DFT results

Task: estimate the rev-vdW-DF2 result for solid Bi(Me)3 (molecular crystal, space group P-1, 2 formula units per primitive cell) (remark: this method missed its lab check on differences between like compounds; melting and decomposition are ignored; this method overstates metal-organics' vapor pressures, on average over tenfold; this functional's sublimation energies depend on the pseudopotentials).
Answer: common logarithm of the equilibrium vapor pressure in Pa at -125 °C -2.2, common logarithm of the equilibrium vapor pressure in Pa at -75 °C 1.9, common logarithm of the equilibrium vapor pressure in Pa at -25 °C 4.3, common logarithm of the equilibrium vapor pressure in Pa at 25 °C 5.8 and sublimation point at 1 Torr 202 K

Q: What does RPBE on r²SCAN geometries give for sodium diffusion via vacancies in Al$_3$Sc (#221) (Al-site substitutional–vacancy pair, vacancy also on the Al site) (remark: not checked against measurements; activation energies built on it missed their lab check)?
A: The E$_m$ (3D) is 0.98 eV and the maximum saddle-point energy of the dopant-moving jumps, with the lowest dopant–vacancy pair as zero is 0.23 eV.